Computed values

When the reaction Al(acac)(CH3)2* → Al(CH3)2* + acac* on Mo(111) (acac: acetylacetonate) is calculated with rev-vdW-DF2 (remark: this method puts whole depositions too far uphill), the ΔE_rxn (species adsorbed separately) is -0.05 eV. We ran PBEsol at r²SCAN's lattice on the point defect P_S in zinc-blende ZnS (No. 216) (charge -1, Td symmetry, local vibrational mode: the 2nd highest of 2, mostly of atoms other than the defect's P, in a phonon gap) (remark: its lab check passed, but had no case like this) and found that its ω_harm (64-site cell, 1 k-point) is 220 cm⁻¹. When one Hf atom on free-standing monolayer 1H-WSe2 with O in place of one Se of the upper face (where it lands from above, in a periodic sheet of 81 atoms) is calculated with HSE06+rVV10 on r²SCAN+rVV10 geometries, the HOMO energy relative to the vacuum level on the atom's side is -4.16 eV and the bottom empty electronic level, measured from the vacuum level on the side where the atom sits is -3.55 eV. When an ordered alloy with Mn on 1 of 8 Ti sites in TiN (Fm-3m) (neutral Ti7MnN8 cell of symmetry Fm-3m, in tension along [100], other stresses relaxed) is calculated with r2SCAN meta-GGA, the transverse strain perpendicular to the loading direction and to [010] at 15% tensile strain is -2.4 %, the transverse strain perpendicular to the loading direction and to [010] at 17.5% tensile strain is -2.8 % and the transverse strain perpendicular to the loading direction and to [010] at 20% tensile strain is -3.2 %. We ran r²SCAN+rVV10 on rev-vdW-DF2 geometries on an ordered monolayer of the phosphonic acid C10H6F17O3P (R-PO(OH)2 → RPO3H* + ½ H2, R = 1H,1H,2H,2H-perfluorodecyl) on pristine NiAl(110) (2.47 molecules per nm², 2 per cell) (remark: this kind of calculation missed its lab check; such changes were mostly too negative) and found that its WF shift vs. uncoated substrate is -0.34 eV. We ran HSE06 on r²SCAN geometries on a Zn atom (neighbours O at 1.89, 1.96, 2.00 and 2.11 Å; nearest metal Zn at 3.19 Å; 2.59 Å from the defect) at interstitial H (charge +1; as a hydroxyl; nearest metals Zn at 2.4 Å, Zn at 2.6 Å, Ga at 2.6 Å, In at 2.8 Å and Ga at 2.8 Å) in In-Ga-Zn oxide (amorphous, 1:1:2 metal atomic ratio) (remark: such values missed their lab check; a learned potential made the glass) and found that its zinc-67 quadrupolar coupling C_Q is 22.9 MHz and its EFG asymmetry parameter η is 0.77. When the point defect Ca_Al in niobium trialuminide (No. 139) (the lowest of the inequivalent sites, rich limits set by the pure elements or spontaneous vacancies, ignoring other compounds) is calculated with RPBE on r²SCAN geometries (remark: not checked against measurements), the Ca impurity formation energy in the Nb-rich limit, referenced to bulk Ca is 1.93 eV and the Ca impurity formation energy in the Al-rich limit, referenced to bulk Ca is 2.49 eV. When a Ga atom (bonded to 4 O; 3.35 Å from the defect) at an O vacancy holding one H (charge -1; as H on metal; the missing O was bonded to 3 Ga; nearest metals Ga at 1.6 Å, Ga at 1.9 Å, Ga at 2.1 Å, Ga at 3.2 Å and Ga at 3.4 Å) in non-crystalline Ga2O3 is calculated with r2SCAN meta-GGA (remark: not checked against measurements; a learned potential made the glass; metals trap two of the electrons; without the cell's charged background, about 0.2 eV higher per unit of positive charge; with the core hole its sign may differ), the initial-state Ga 1s core-level shift (CLS) from the mean Ga binding energy in the defect-free film is 0.04 eV and the initial-state Ga 1s core-level binding energy shift relative to the same atom in the defect-free structure is -0.09 eV. When the point defect Rh_Ga in IGZO (No. 10) (Ga and Zn ordered in rows, charge -1, spin 1/2, about Cs symmetry, nucleus: O with 2 Ga at 1.87 to 2.15 Å and 2 Zn at 1.99 Å, 3.67 Å from the atom with the most spin) is calculated with DD-PBE0 on HSE06 geometries, the ¹⁷O isotropic hyperfine coupling constant is -8.36 MHz, the anisotropic ¹⁷O hyperfine coupling constant b (A∥ = a + 2b) is -1.13 MHz, the ¹⁷O NQCC is -2.57 MHz and the integrated spin magnetization in the atom's Voronoi volume is 0.008 electrons. When Hf0.5Zr0.5O2 in the centrosymmetric, antipolar orthorhombic Pbca structure (clamped to the polar phase's (011) plane at 0% biaxial strain, in its own lowest orientation, one quasi-random Hf16Zr16O64 cell) is calculated with r²SCAN+rVV10, the crystal volume per cation-sublattice site is 33.35 Å^3 and the in-plane film stress, averaged over the two in-plane directions (tensile > 0) is 1.0 GPa. When an O atom (bonded to 3 In and 1 Ga; 2.57 Å from the defect) at an O vacancy holding two H (charge +2; as one H on metal and a hydroxyl; the missing O was bonded to 2 In and 2 Ga; nearest metals Ga at 1.8 Å, In at 2.4 Å, Ga at 2.4 Å, In at 2.4 Å and Ga at 3.4 Å) in amorphous ternary oxide containing indium and gallium in a mole ratio of 3 to 1 is calculated with HSE06 on r²SCAN geometries (remark: such values missed their lab check; a learned potential made the glass), the oxygen-17 quadrupolar coupling C_Q is -4.18 MHz. When the point defect B_Si in zircon-type ZrSiO4 is calculated with r²SCAN with HSE06 band edges + a polaron self-interaction correction (remark: a charge may not be stable; such peaks were too low in GaN; this method missed its lab check on levels), the peak emission energy Eem for electron capture at charge 0 (if radiative) is 3.77 eV. We ran r2SCAN meta-GGA on rock salt-type AlN:Mg,Sn (25% Mg, 25% Sn, relative to all cations) (stress-free, one quasi-random Al24Mg12Sn12N48 cell) (remark: the same calculation in r2SCAN+rVV10 missed its lab check) and found that its energy referenced to the wurtzite polymorph is 277.7 meV per formula unit. We ran RPBE//r²SCAN+rVV10 on the reaction SiCl4 → SiCl3* + Cl* (dissociative adsorption) on clean platinum (111) surface (1.07 nm² cell) (remark: r2SCAN+rVV10 missed its lab check on barriers; its electronic state is in doubt) and found that its Ea from the adsorbed state is -0.01 eV, its apparent barrier referenced to separated reactants is 1.20 eV, its backward reaction barrier is 0.88 eV and its ΔE‡_overall, largest rise from any state to a subsequent one is 1.21 eV. We ran r²SCAN with semicore states on an O atom (bonded to 1 In and 2 Ga at 1.82 to 2.25 Å) in In-Ga-Zn oxide (amorphous, 2:3:1 metal atomic ratio) (defect-free, quenched sample 3) (remark: such values missed their lab check; a learned potential made the glass) and found that its oxygen-17 quadrupolar coupling C_Q is 5.53 MHz. We ran r²SCAN with semicore states on a Ga atom (bonded to 5 O at 1.90 to 2.10 Å) in amorphous ternary oxide containing indium and gallium in a mole ratio of 2 to 1 (defect-free, quenched sample 5) (remark: such values missed their lab check; a learned potential made the glass) and found that its ⁷¹Ga quadrupolar coupling constant C_Q is 11.1 MHz. When charge-compensated wurtzite Al0.75Sc0.25N with 2.08% of the cation sites and 2.08% of the N sites vacant (stress-free, one quasi-random Al35Sc12N47 cell, uniform polarization reversal through the layered hexagonal structure) is calculated with r²SCAN+rVV10 (remark: not checked against measurements), the switching barrier Eb is 90.0 meV per formula unit and the end-point energy difference of the switching path (final minus initial) at fixed dopant arrangement is 2.3 meV per formula unit. We ran DD-RSH-CAM on the point defect Cu_i in Zn4SeS3 (No. 215) (an ordered alloy) (remark: a lower state may be missing; this method missed its lab check) and found that its lowest stable charge state q is 0.00 e. We ran r²SCAN+rVV10 on r²SCAN geometries on lanthanum interstitial in amorphous La2Si2O7 (charge +1, Fermi level at mid-gap, mean over cells' lowest sites) (remark: not checked against measurements; a learned potential made the glass) and found that its E_sol vs. bulk La is -2.51 eV and its incorporation energy relative to an isolated La atom is -6.73 eV. We ran r2SCAN meta-GGA on an O atom (bonded to 4 Zn; 2.80 Å from the defect) at an O vacancy holding one H (charge -1; as H on metal; the missing O was bonded to 4 Zn; nearest metals Zn at 1.9 Å, Zn at 1.9 Å, Zn at 2.0 Å, Zn at 2.5 Å and In at 3.0 Å) in amorphous In-Zn oxide (In:Zn = 1:5) (remark: not checked against measurements; a learned potential made the glass; it may ionize in a larger cell; metals trap two of the electrons, and in HSE06 such forms are almost never as stable as charge +1; without the cell's charged background, about 0.2 eV higher per unit of positive charge; with the core hole its sign may differ) and found that its initial-state O 1s core-level shift (CLS) from the mean O binding energy in the defect-free film is -0.19 eV and its initial-state O 1s core-level binding energy shift relative to the same atom in the defect-free structure is 0.16 eV. We ran HSE06 on r²SCAN geometries on an O atom (neighbours Ga at 1.82 Å (which has 5 O), Ga at 1.85 Å (4 O), In at 2.47 Å (6 O); 2.35 Å from the defect) at an O vacancy with one H 2.8 Å away (charge -1; as H on metal; the missing O was bonded to 3 In; the metals nearest to the vacant site are In at 1.6 Å, In at 1.8 Å, In at 2.3 Å, In at 3.2 Å and Ga at 3.6 Å) in amorphous In-Ga-Zn oxide (In:Ga:Zn = 3:1:1) (remark: such values missed their lab check; a learned potential made the glass; it may ionize in a larger cell; metals trap two of the electrons, and in HSE06 such forms are almost never as stable as charge +1) and found that its oxygen-17 quadrupolar coupling C_Q is 5.55 MHz and its EFG asymmetry parameter η is 0.23. We ran HSE06 hybrid DFT on the point defect Nb_Zr in baddeleyite (zirconia) (net spin 0 μB at charge +1 and 1 μB at charge 0) (remark: such values missed their lab check) and found that its energy released on relaxing charge state +1 from the equilibrium geometry of charge state 0 to its own is 0.90 eV, its SHR in charge state +1, from the geometry of charge state 0 is 14, its effective phonon energy at charge +1, +1/0 configuration coordinate is 59 meV, its energy released on relaxing charge state 0 from the equilibrium geometry of charge state +1 to its own is 0.90 eV, its SHR in charge state 0, from the geometry of charge state +1 is 14 and its effective phonon energy at charge 0, +1/0 configuration coordinate is 57 meV. We ran r²SCAN+rVV10 on the reaction Si-N + CH3OH → Si-OCH3 + H-N of one molecule with one Si-N bond in amorphous SiOCN containing 11 atomic percent hydrogen (modeled as Si40O40N18C10H14) (at one 1.78 Å bond picked as typical, with the attacked Si bonded to 1 O, 2 N and 1 C, and the leaving N to 3 Si at angles of 109° and 126° to the bond) (remark: the glass is a bond-switching model) and found that its change in zero-point energy on forming the prereaction complex from the gas-phase molecule and the empty glass is 0.10 eV. When an interstitial H atom near the interface of a SiO2 layer on Ge(001) (1.0 Å into the amorphous SiO2 from interface 2, bonded to 1 O at charge +1, bonded to 1 Ge at charge -1, Fermi level at the VBM of Ge, against H2 molecules) is calculated with HSE06 hybrid DFT (remark: one site in one model; not checked against measurements), the defect formation energy E_f for q = +1 is 0.26 eV.